DFT results

Q: What does r²SCAN give for NaLi4AuO4 [C2/m]?
A: The m*_DOS (electrons) is 1.6 m0, the N_c at 300 K is 5.2e+19 per cm³, the energy separation to the next conduction band is 2.69 eV, the valence-band hole effective mass is 2.4 m0, the hole DOS mass m_dh is 2.5 m0 and the valence band effective density of states N_v at 300 K is 1e+20 per cm³.

Q: What does r²SCAN give for Sc₂Nb₃Ge₃ [Amm2, orthorhombic]?
A: The mean ε2 over 800–2500 nm (interband only, no Drude term) is 33.